## Re₃Ta₂W₂ (Cm)
AM05 results
remark: doubtful: it includes the strain energy of another functional's geometry
energy of mixing ΔE_mix (reference states: Ta₂W₅ and Ta₂Re₅, both in space group C2/m): -45.06 meV/atom

## Ta2Re4W (C2/m)
vdW-DF-cx results
remark: doubtful: it includes the strain energy of another functional's geometry
energy of mixing ΔE_mix (reference states: Ta₂W₅ and Ta₂Re₅, both in space group C2/m): -28.23 meV/atom